First-principles data

- orthorhombic ZnMnCr2N in Amm2, no. 38: r2SCAN meta-GGA incompressibility 125 GPa